Simulation summary

Q: What does PBEsol give for a sheet of NiBr2?
A: The magnetic moment is 0.67 μ_B/atom.

Task: estimate the r2SCAN result for K4CoGe2O7 in P-1.
Answer: magnetic moment 0.21 μ_B/atom

Task: estimate the PBE0 result for Mn2HfTiO6 in R3.
Answer: magnetic moment 0.00 μ_B/atom

Q: What does AM05 give for Bi2FeAlO6 in C2/m (external pressure of 2 GPa) (remark: doubtful)?
A: The magnetic moment is 0.25 μ_B/atom.

Task: estimate the r2SCAN result for CrAu4 in I4/m.
Answer: magnetic moment 0.82 μ_B/atom

Task: estimate the LDA result for Cu4AlVO6 in F222.
Answer: magnetic moment 0.03 μ_B/atom

Q: What does PBEsol give for corundum divanadium trioxide in R-3c ([11-20], [1-100] shear strain component = +3%)?
A: The magnetic moment is 0.44 μ_B/atom.

Q: What does PW91 give for rutile VO2 in P42/mnm?
A: The magnetic moment is 0.33 μ_B/atom.

Task: estimate the PBE+D3(BJ) result for ReSeTe in P-6m2.
Answer: magnetic moment 0.10 μ_B/atom

Task: estimate the WC result for Rb2KVF6 in Fm-3m (under uniaxial strain of -2.4% in the [111] direction).
Answer: magnetic moment 0.20 μ_B/atom

Q: What does PBE give for Fe5Co3 in Cmmm (-1.5% biaxial strain in the (001) plane)?
A: The magnetic moment is 2.23 μ_B/atom.

Task: estimate the rSCAN result for Li3FeN2 in Ibam (+5.4% shear strain between [001] and [100]).
Answer: magnetic moment 0.39 μ_B/atom

Task: estimate the PBEsol result for α-chromium sesquioxide (-3% biaxial (0001) strain at constant perpendicular cell length).
Answer: magnetic moment 0.00 μ_B/atom

Task: estimate the LDA result for IrNi2 in I4/mcm.
Answer: magnetic moment 0.28 μ_B/atom

Q: What does PBE+D3(BJ) give for CrVS4 in P2/m ((001) plane strained biaxially by -1%)?
A: The magnetic moment is 0.26 μ_B/atom.

Q: What does r2SCAN give for Na4NiTeO6 in P-1?
A: The magnetic moment is 0.17 μ_B/atom.

Q: What does PBE+U give for Fe3PbSeO8 in Fdd2?
A: The magnetic moment is 0.31 μ_B/atom.

Task: estimate the LDA+U result for a two-dimensional structure of MnI2 (manganous iodide).
Answer: magnetic moment 1.67 μ_B/atom

Task: estimate the PBEsol+U result for rutile-type nickelous fluoride ((001) plane strained biaxially by +1.6%).
Answer: magnetic moment 0.00 μ_B/atom

Task: estimate the LAK result for CrMnPGe in Cm (remark: doubtful).
Answer: magnetic moment 0.00 μ_B/atom

Task: estimate the vdW-DF-cx result for InCo2Sb in P-6m2.
Answer: magnetic moment 0.37 μ_B/atom

Task: estimate the PBEsol result for H2MnFeO4 in Pmc21 (under uniaxial strain of -1% in the [010] direction).
Answer: magnetic moment 0.13 μ_B/atom

Task: estimate the PBE result for Co4InP in P-6m2.
Answer: magnetic moment 0.52 μ_B/atom

Task: estimate the LDA result for IrCo in P63/mmc (+3.6% biaxial (0001) strain at constant perpendicular cell length) (remark: not the ground state).
Answer: magnetic moment 0.85 μ_B/atom